Calculated properties

K$_2$HSeI [P2$_1$/m, no. 11]
functional: DFT-PBEsol
formation energy: -1.06 eV/atom

NaLiSrBr4 [Cm, No. 8]
functional: DFT-r2SCAN
formation energy: -2.11 eV/atom